With DFT (r2SCAN), we obtain for an O atom (bonded to 2 In and 1 Ga at 1.84 to 2.13 Å) in amorphous In-Ga oxide (In:Ga = 3:1) (defect-free, quenched sample 1) (remark: such values missed their lab check; a learned potential made the glass) a quadrupole coupling C_Q of ¹⁷O of 3.92 MHz and a field-gradient asymmetry η of 0.17.

Calculations on an In atom (bonded to 6 O; 3.48 Å from the defect) at interstitial H (charge -1; as H on metal; nearest metals In at 1.9 Å, In at 2.0 Å, In at 2.4 Å, Ga at 2.7 Å and Ga at 3.2 Å) in a-In-Ga-O (cation ratio In:Ga = 2:1) with LAK on r2SCAN geometries (remark: such values missed their lab check, which had only other elements; a learned potential made the glass; usually not the lowest form at this charge) yield a quadrupole coupling C_Q of ¹¹⁵In of 228 MHz.

With RPBE-D3(0) on r2SCAN+rVV10 geometries, we obtain for a single bromine atom on a perfect, unsupported monolayer of hexagonal BN (remark: r2SCAN+rVV10 missed the one such barrier measured; bonds of the sheet break open; the atom probably desorbs more easily than it passes; partly strain, at r2SCAN+rVV10's lattice constant) a barrier to pass through the sheet from where it lands of 9.72 eV.

With HSE06 on r2SCAN geometries, we obtain for an In atom (bonded to 6 O at 2.11 to 2.34 Å) in reduced-density amorphous InGaZnO4 (ρ = 5.53 g cm⁻³) (melt-quench model no. 5, without defects) (remark: such values missed their lab check, which had only other elements; a learned potential made the glass) a quadrupole coupling C_Q of ¹¹⁵In of 182 MHz.

With HSE06-D3(BJ)//r2SCAN+rVV10 with a ωB97M-V cluster correction, we obtain for the etch step (*O)3Si(CH3) + HF(g) + H2O(g) → (*O)3SiF + CH4(g) + H2O(g) (HF replacing CH3, with H2O as the proton's relay) on amorphous SiO2 surface bearing 4.1 Si-CH3 groups per square nanometer (Si site, reactant r(Si-O) = 1.61, 1.64, 1.66 Å and r(Si-C) = 1.84 Å, rupture of the 1.84 Å bond, A_cell = 1.45 nm²) (remark: not checked against measurements; may include the release of crowding strain; one patch of a glass that a learned potential made; one site of one small amorphous model) a reaction energy (from the separated reactants to the separated products) of -1.61 eV, a reaction energy (from the separated reactants to the adsorbed products, before desorption) of -2.10 eV and a desorption energy of both gaseous products of 0.49 eV.

Calculations on bis(ethylcyclopentadienyl)ruthenium adsorbed on a full inhibitor layer of HCOOH (bound by HCOOH → CHO2* + ½ H2; 5.6 per nm²) on clean TiN(100) (1.78 nm² surface unit cell) with optB88-vdW//r2SCAN+rVV10 (remark: not checked against measurements) yield a molecular adsorption energy (negative if bound) of -1.01 eV.

With r2SCAN on r2SCAN+rVV10 geometries, we obtain for a surface Ru atom (bonded to 9 Ru, and to Cl of the adsorbate; 1.2 Å below the adsorbate-free surface's top heavy atom; one of 2 alike) beside intact adsorbed MoCl5 on Ru(0001), with a quarter layer of O in hcp hollows (2×2) (coverage 0.99 per nm²) (remark: at best metastable, as a reacted form is lower) a Bader charge of Ru (ground state) of 0.13 e and a Bader charge of Ru (with the core hole, counting its charge) of -0.17 e.

Calculations on bulk InAs (F-43m) in which 3.12% of the arsenic sites are occupied by sulfur (impurity density 5.6×10²⁰ cm⁻³) (without spin-orbit coupling, r2SCAN+rVV10 cell size and shape kept as before doping, periodically spaced neutral dopants) with HSE06 on r2SCAN geometries (remark: this method missed its lab check) yield a computed change in the band gap on doping (between the host-like band edges) of -0.056 eV.

Calculations on the reaction AlCl* + F* + HCl(g) → AlCl2* + HF(g) at a top Al atom (originally bonded to 3 N and 3 F) on AlN(0001), with three F for every four top Al atoms (surface unit cell of 1.33 nm²) with HSE06-D3(BJ)//r2SCAN+rVV10 (remark: not checked against measurements; the polar slab has an unscreened field) yield a reaction energy of the ligand's uptake of -0.30 eV.

Calculations on an isolated system of one neutral argon atom and one neutral tellurium atom (lowest state found, V(r)/(Z_1Z_2e²/4πε_0r)) with scalar-relativistic r2SCAN (remark: not checked against measurements) yield a screening function (3.25 Å apart) of 1.82e-05 and a screening function (3.5 Å apart) of 4.52e-06.

With hybrid DFT (HSE06), we obtain for D019 ZrNi3 (geometry optimized at the r²SCAN level) a mean Fermi velocity of 4.58 ×10⁵ m/s.

With DFT-PBEsol, we obtain for Mg/Ge co-substituted wurtzite AlN with cation-site fractions of 8.33% Mg and 8.33% Ge (zero external stress, random alloy modelled by one Al40Mg4Ge4N48 SQS, no domain walls) (remark: the same calculation in r2SCAN+rVV10 missed its lab check) a piezoelectric constant d33 of 6.2 pm/V, a piezoelectric constant d31 of -2.6 pm/V, a piezoelectric constant d15 of -3.4 pm/V and a piezoelectric constant d33,f of a clamped film (along c) of 4.61 pm/V.

Calculations on B at the Mg position in MgO (Fm-3m, cubic) (uncharged, unpaired electrons: 1, B shifted off its ideal site) with HSE06 (partly with r2SCAN force constants) + T-matrix and Boltzmann transport (remark: the same calculation in r2SCAN missed its lab check; leaves out scattering by the defect's spin or reorientation) yield a threshold defect concentration (lowering the lattice thermal conductivity at 300 K by 10%) of 2.7e+19 cm⁻³ and a threshold defect concentration (lowering the lattice thermal conductivity at 300 K by 50%) of 4.5e+20 cm⁻³.

With rev-vdW-DF2, we obtain for the band of the Si-Si stretch of SiH bonded to two Cl and Si (mixed with the motion of the slab's own bonds; symmetric Si-Cl stretch of Cl bonded to Si; one mode per cell) at the reacting site after the step SiH2Cl2(g) → SiHCl2* + H* (at the two atoms of one dimer (bare Si and bare Si)) on clean Si0.5Ge0.5(001)-2×1 (2.5 nm² cell) (remark: not checked against measurements; the product may have lower forms) an infrared intensity (per cell, field normal to the surface) of 6.1 km/mol.

With DFT (r2SCAN), we obtain for an O atom (bonded to 1 In, 1 Ga and 2 Zn at 1.88 to 2.16 Å) in amorphous In-Ga-Zn oxide (In:Ga:Zn = 2:1:2) (defect-free, quenched sample 4) (remark: such values missed their lab check; a learned potential made the glass) a quadrupole coupling C_Q of ¹⁷O of 1.87 MHz and a field-gradient asymmetry η of 0.83.

Calculations on an O atom (bonded to 2 Ga and 1 Zn; 3.11 Å from the defect) at interstitial H (charge -1; as H on metal; nearest metals Zn at 1.6 Å, Zn at 1.7 Å, Zn at 2.9 Å, Ga at 3.0 Å and Zn at 3.2 Å) in a-Ga-Zn-O (cation ratio Ga:Zn = 1:2) with DFT (r2SCAN) (remark: such values missed their lab check; a learned potential made the glass; usually not the lowest form at this charge; the sign means little, as η is near 1) yield a quadrupole coupling C_Q of ¹⁷O of 5.20 MHz and a field-gradient asymmetry η of 0.97.